Nb (niobium) (Im-3m), (001) biaxial strain, ε_∥ = +2%, ε_⊥ = 0
functional: optB88-vdW
remark: doubtful
energy relative to the unstrained structure: 16.36 meV per atom

HfZrO4 (HZO) (I41/a), biaxial ε_∥ = +1%, (001) plane
functional: r2SCAN meta-GGA
energy relative to the unstrained structure: 3.819 meV per atom
average in-plane stress (σ_xx + σ_yy)/2 (tensile > 0): 5.828 GPa

GeSi3O8 (Cmmm), -1.5% biaxial strain in the (010) plane
functional: GGA-PBE
energy relative to the unstrained structure: 9.337 meV per atom
average in-plane stress (σ_xx + σ_yy)/2 (tensile > 0): -12.15 GPa

GeSi2O6 (C222), -1.5% biaxial strain in the (001) plane
functional: MACE-MPA-0+D3(BJ) (machine-learned potential)
energy relative to the unstrained structure: 2.395 meV per atom
average in-plane stress (σ_xx + σ_yy)/2 (tensile > 0): -1.728 GPa

Al3AsSb2 (P3m1), +3% biaxial strain in the (11-20) plane
functional: PET-MAD-S 1.6+D3(BJ) (machine-learned potential)
energy relative to the unstrained structure: 16.80 meV per atom
average in-plane stress (σ_xx + σ_yy)/2 (tensile > 0): 3.311 GPa

PbCdSSe (R3m), (0001) biaxial strain, ε_∥ = +1.6%, ε_⊥ = 0
functional: GGA-PBEsol
energy relative to the unstrained structure: 5.102 meV per atom
average in-plane stress (σ_xx + σ_yy)/2 (tensile > 0): 2.240 GPa

ScAlO3 (scandium aluminate) (Cm), biaxial ε_∥ = -0.75%, (100) plane
functional: GGA-PBEsol
energy relative to the unstrained structure: 0.898 meV per atom
average in-plane stress (σ_xx + σ_yy)/2 (tensile > 0): -1.512 GPa

HfZrS4, sheet, +3% uniaxial strain in its plane, at right angles to a shortest lattice vector, other dimensions held
functional: PET-OMAD-S (machine-learned potential)
energy relative to the unstrained structure: 7.415 meV per atom
uniaxial membrane stress (negative in compression): 2.060 N/m